First-principles data

BaTiO3 [Pm-3m], on the lattice of SrTiO3
functional: WC
CBM effective mass: 0.58 m₀
experiment: unstrained BaTiO3 (P4mm): electron mass 6.5 m_e

YScIn2N4 [Cm], +4.5% shear strain between [001] and [010]
functional: r²SCAN
CBM effective mass: 0.18 m₀

InAl3O6 [Cm], on the lattice of InGa3O6
functional: PBEsol
CBM effective mass: 0.32 m₀

MgZnS₂ [Cm, monoclinic]
functional: r²SCAN
CBM effective mass: 0.24 m₀

cubic NaTaO3 [Pm-3m], +1% biaxial strain in the (001) plane
functional: PBEsol
remark: doubtful
CBM effective mass: 0.39 m₀

KH₂PO₃S [Cm, monoclinic], +1% biaxial strain in (010), no Poisson relaxation
functional: GLLB-SC
CBM effective mass: 0.52 m₀

Mg₃ZnCd₂S₃Se₃ [Cm, monoclinic], +3% uniaxial deformation along [010], cell otherwise fixed
functional: PBE
CBM effective mass: 0.16 m₀

yttrium zirconate pyrochlore, -0.8% equibiaxial strain in (001)
functional: r²SCAN
CBM effective mass: 0.76 m₀

KVH₃ [Pm-3m, cubic]
functional: PBE
remark: doubtful
CBM effective mass: 1.11 m₀

LuScO3 [R3m], on the lattice of InScO3
functional: mBJ
CBM effective mass: 0.96 m₀

Si₃CO₈ [C2, monoclinic]
functional: PBEsol
CBM effective mass: 0.53 m₀

ZrTi₃O₈ [P2, monoclinic], +0.8% [001] uniaxial strain
functional: PBEsol
remark: doubtful
CBM effective mass: 3.83 m₀

TlKAs₂F₁₂ [P-1, triclinic]
functional: AM05
CBM effective mass: 0.95 m₀

AlB₃As₄ [P-6m2, hexagonal]
functional: r²SCAN
CBM effective mass: 0.32 m₀

Ba₂ZnTeO₆ [Fm-3m, cubic], -1% equibiaxial strain in (001)
functional: PBEsol
CBM effective mass: 0.19 m₀

hafnium titanate [P-42₁m, tetragonal], +1% [100] uniaxial strain
functional: PBE
remark: doubtful
CBM effective mass: 3.29 m₀

BaSrAsI [R3m, rhombohedral]
functional: GLLB-SC
CBM effective mass: 0.46 m₀

HfSn2GeO8 [Cmm2]
functional: r²SCAN
CBM effective mass: 0.30 m₀

NbF5 [I4/m]
functional: PBE+D3(BJ)
remark: doubtful
CBM effective mass: 3.29 m₀

SnMgSiGeN₄ [Cm, monoclinic], +2% equibiaxial strain in (001)
functional: PBEsol
CBM effective mass: 0.61 m₀

Ba₂TiSiO₆ [Fm-3m, cubic]
functional: PW91
remark: doubtful
CBM effective mass: 1.30 m₀

Sr3Ti2HfO9 [P4/mmm], +1.5% biaxial strain in the (001) plane
functional: PBE
CBM effective mass: 0.68 m₀

InGaS₂ [P-6m2, hexagonal]
functional: PBE+D3(BJ)
CBM effective mass: 0.16 m₀

calcium cyanamide [R-3m, rhombohedral]
functional: PBEsol
CBM effective mass: 0.60 m₀